half-monolayer (2×1) phase of O in triply coordinated sites on W(110), surface O atom (bonded to 3 W, and to Si of the adsorbate; 0.3 Å above the adsorbate-free surface's top heavy atom) beside the adsorbed product of the step SiMe3(NMe2) → SiMe3* + NMe2*, coverage 0.88 per nm² | r2SCAN+rVV10 (remark: the product may have lower forms) | d_min(O–W) 2.11 Å | maximum bond distance r_max(O–W) 2.32 Å | oxygen–silicon bond distance to the adsorbate 1.72 Å